Simulation summary

Crystal & Symmetry & Case & Theory & Remark & Harmonic wavenumber [cm-1] & Harmonic wavenumber (³⁰Si in place of ²⁸Si at the defect's Si) [cm-1] & Harmonic wavenumber (¹⁸O in place of ¹⁶O at an O 1.63 Å from the defect's Si) [cm-1] \\
\hline
InGaZnO$_{4}$ & P2/m, No. 10 & In vacancy neighboring a Si dopant on a Ga site (VIn–SiGa), Ga and Zn ordered in rows, charge -2, C1 symmetry, local vibrational mode: the highest of 4, mainly a stretch of O-Si & r2SCAN meta-GGA & its lab check passed, but had no case like this & 919 & 910 & 885 \\